Computed values

formula  symmetry  system  method  remark  result
anatase titanium(IV) oxide  -  uniaxial strain ε = +1% along [001]  PET-OMAD-S (machine-learned potential)  -  softest optical mode frequency at q = 0 (negative if unstable) 128.7 1/cm
Cr2HF  P-4m2  -  MACE-MPA-0 (machine-learned potential)  not the ground state; doubtful: it relaxed to a cell whose proportions differ from the given one's by over 8%  softest optical mode frequency at q = 0 (negative if unstable) -118.0 1/cm
SnSi3  P3m1  uniaxial strain ε = -1.6% along [11-20]  PET-OMAD-S (machine-learned potential)  -  softest optical mode frequency at q = 0 (negative if unstable) 60.42 1/cm
In2Co3  R-3m  -  PET-OMat-S (machine-learned potential)  -  softest optical mode frequency at q = 0 (negative if unstable) 70.62 1/cm
zinc-blende indium monoarsenide  -  (111)-plane biaxial strain: +1.2%  GFN1-xTB (tight binding)  -  softest optical mode frequency at q = 0 (negative if unstable) 222.5 1/cm
1T-SnSe2  P-3m1  at 2 GPa  DFT (LDA)  -  softest optical mode frequency at q = 0 (negative if unstable) 139.5 1/cm
Zr3Ta2CN4  Amm2  -  PET-OMat-S (machine-learned potential)  -  softest optical mode frequency at q = 0 (negative if unstable) 69.27 1/cm
cristobalite-type germanium oxide  P41212  (001)-plane biaxial strain: +1.2%  PET-OMat-S (machine-learned potential)  -  softest optical mode frequency at q = 0 (negative if unstable) 51.08 1/cm
Ni4In3Al3  P2/m  -  MACE-MPA-0 (machine-learned potential)  -  softest optical mode frequency at q = 0 (negative if unstable) 57.65 1/cm
Zn4GeSiO8  P3m1  -  SevenNet-l3i5 (machine-learned potential)  -  softest optical mode frequency at q = 0 (negative if unstable) -31.46 1/cm
GeBi2Se2Te2  -  atomically thin sheet  DFT (PBEsol)  -  softest optical mode frequency at q = 0 (negative if unstable) 32.98 1/cm
hcp Ru  P63/mmc  -0.8% biaxial strain in the (10-10) plane  EAM (force field)  -  softest optical mode frequency at q = 0 (negative if unstable) 143.3 1/cm
ZnMg3Se4  P3m1  -  MACE-MPA-0+D3(BJ) (machine-learned potential)  -  softest optical mode frequency at q = 0 (negative if unstable) 38.12 1/cm
Ge2SSe  -  sheet, +2.4% biaxial strain in its plane  DFT (PBE)  -  softest optical mode frequency at q = 0 (negative if unstable) 78.27 1/cm
Zn3MgO4  Pmm2  (001)-plane biaxial strain: -1.5%  DFT (PBE)  -  softest optical mode frequency at q = 0 (negative if unstable) 87.08 1/cm
Zn2PF  P-6m2  -  SevenNet-l3i5 (machine-learned potential)  -  softest optical mode frequency at q = 0 (negative if unstable) -91.22 1/cm
BiPtDy  F-43m  -  DFT (PBE)  -  softest optical mode frequency at q = 0 (negative if unstable) 102.2 1/cm
AgInAsCl  P3m1  +2% biaxial strain in the (0001) plane  PET-MAD-S 1.6 (machine-learned potential)  -  softest optical mode frequency at q = 0 (negative if unstable) 23.67 1/cm
In3AsSb2  Imm2  external pressure of 4 GPa  PET-OMat-S (machine-learned potential)  -  softest optical mode frequency at q = 0 (negative if unstable) 29.91 1/cm
In5AlP3As3  P3m1  -  PET-OMAD-S (machine-learned potential)  -  softest optical mode frequency at q = 0 (negative if unstable) 30.76 1/cm
Cu3Au-type SnPd3  -  +1% [111] uniaxial strain, lateral dimensions fixed  DFT (PBEsol)  -  softest optical mode frequency at q = 0 (negative if unstable) 107.3 1/cm
CdMgS2  R-3m  uniaxial strain ε = -1.6% along [11-20]  DFT (PBE)  -  softest optical mode frequency at q = 0 (negative if unstable) 105.8 1/cm; average ε_∞ 6.878; n_avg (long-wavelength limit, mean over directions) 2.623
lithium gallium nitride  I41/amd  -  DFT (PBEsol)  -  softest optical mode frequency at q = 0 (negative if unstable) -121.7 1/cm; average ε_∞ 5.774; n_avg (long-wavelength limit, mean over directions) 2.403
AlGaCu2O4  P2/m  constrained to the Cu2InAlO4 lattice  DFT (PBE)  -  softest optical mode frequency at q = 0 (negative if unstable) 61.62 1/cm